Calculated properties

According to r2SCAN+U, Tl2MoO4 [C2] has an E_form of -1.59 eV atom⁻¹. At the DFT (r2SCAN) level, Li4ZnGa2 [Cmcm] shows an E_form of -0.31 eV atom⁻¹. At the r2SCAN+rVV10 level, Ag2S3 [Fdd2] shows an E_form of 0.02 eV atom⁻¹. According to DFT-PBEsol, NaLi2NiBe2Ga4As4 [R-3m] has an E_form of -0.38 eV atom⁻¹. According to r2SCAN+rVV10, Ba3Bi4 [P213] has an E_form of -0.92 eV atom⁻¹. According to DFT (r2SCAN), HfTiNb2O6N2 [P-1] has an E_form of -2.73 eV atom⁻¹. At the DFT (r2SCAN) level, Nb2Mo4O17 [P-1] shows an E_form of -2.31 eV atom⁻¹. At the DFT-PBEsol level, ScHfB4 [Immm] shows an E_form of -1.01 eV atom⁻¹. At the DFT (r2SCAN) level, LaTa3O6 [P63/mcm] shows an E_form of -2.96 eV atom⁻¹. At the DFT (r2SCAN) level, VBO4 [C2221] shows an E_form of -2.48 eV atom⁻¹. At the DFT (r2SCAN) level, Cd5Te4S [R3m] shows an E_form of -0.59 eV atom⁻¹. At the r2SCAN+rVV10 level, RbKPdP2 [Cmcm] shows an E_form of -0.61 eV atom⁻¹. According to DFT (r2SCAN), Zn2Al2SbAsTe2 [P21] has an E_form of -0.48 eV atom⁻¹. According to r2SCAN+rVV10, Cu2BC4NI2 [C2] has an E_form of -0.14 eV atom⁻¹. According to r2SCAN+rVV10, GeSiAs2 [R3m] has an E_form of -0.05 eV atom⁻¹. At the rev-vdW-DF2 level, LiMg2SbP [Cmcm] shows an E_form of -0.55 eV atom⁻¹. At the DFT (r2SCAN) level, LiAlSi2As4 [I-4] shows an E_form of -0.36 eV atom⁻¹. At the DFT (r2SCAN) level, Li5Sc4TiRh4TlSn5 [I-4] shows an E_form of -0.69 eV atom⁻¹. At the DFT (r2SCAN) level, HfTaCP [P63mc] shows an E_form of -1.08 eV atom⁻¹. According to DFT (r2SCAN), Ir2Al3 [P-4c2] has an E_form of -0.76 eV atom⁻¹. At the DFT (r2SCAN) level, Sr2Mn2OSe2F2 [I4/mmm] shows an E_form of -2.59 eV atom⁻¹. According to r2SCAN+rVV10, IrGe2 [Fm-3m] has an E_form of -0.21 eV atom⁻¹. According to r2SCAN+rVV10, K3NaMg2Si2O8 [Pca21] has an E_form of -2.70 eV atom⁻¹. At the r2SCAN+D4 level, GaSiS [R-3m] shows an E_form of -0.49 eV atom⁻¹.